Computed values

formula & case & functional & remark & theoretical band gap (counting any defect levels) [eV] \\
\hline
Ba+Ta co-substituted HfO$_{2}$ with the tetragonal P42/nmc structure (cation-site fractions: 3.12% Ba, 6.25% Ta) & stress-free, one quasi-random Hf29Ta2BaO64 cell & HSE06 & not checked against measurements; the tetragonal cell is distorted, and is tetragonal only on average & 5.45 \\